First-principles data

A-type La₂O₃, complex formed by F at the O position and an O vacancy defect (F_O–v_O), charge -2, spin 3/2, on the O site with 6 La at a mean 2.73 Å and the O site with 4 La at a mean 2.39 Å, about Cs symmetry, nucleus: La with 5 O at 2.35 to 3.02 Å and 1 F at 2.91 Å, with the most spin, mean of 2 alike
functional: DD-PBE0 on HSE06 geometries
remark: hardly checked against measurements for such a metal; the ground state is unsure; the orbital term is left out, and may be large; the isotropic part lacks core polarization
¹³⁹La isotropic hyperfine coupling constant: 44.4 MHz
axial component T of the ¹³⁹La A-tensor (A∥ = a_iso + 2T): 2.77 MHz